{"compound": "Ca2Bi2Se5", "space_group": "P-3m1", "method": "r²SCAN+rVV10", "hydrogenic acceptor ionization energy EA [meV]": 15.6, "acceptor Bohr radius [Å]": 18.4, "hydrogenic donor ionization energy ED [meV]": 7.6, "effective donor Bohr radius aD [Å]": 37.5, "total (electronic + ionic) dielectric constant ε0 for screening of a point charge": 25.7}
{"compound": "Sc₂GeS₄", "space_group": "#62", "method": "DFT-r2SCAN", "hydrogenic acceptor ionization energy EA [meV]": 8.2, "acceptor Bohr radius [Å]": 24.7, "hydrogenic donor ionization energy ED [meV]": 11.4, "effective donor Bohr radius aD [Å]": 17.6, "total (electronic + ionic) dielectric constant ε0 for screening of a point charge": 36.9}
{"compound": "LaGeSe₃", "space_group": "#14", "method": "r²SCAN+rVV10", "hydrogenic acceptor ionization energy EA [meV]": 72.9, "acceptor Bohr radius [Å]": 6.6, "hydrogenic donor ionization energy ED [meV]": 55.5, "effective donor Bohr radius aD [Å]": 8.4, "total (electronic + ionic) dielectric constant ε0 for screening of a point charge": 15.5}
{"compound": "Mg2Si", "space_group": "Fm-3m", "method": "DFT-r2SCAN", "hydrogenic acceptor ionization energy EA [meV]": 15.3, "acceptor Bohr radius [Å]": 23.8, "hydrogenic donor ionization energy ED [meV]": 10.1, "effective donor Bohr radius aD [Å]": 35.9, "total (electronic + ionic) dielectric constant ε0 for screening of a point charge": 19.7}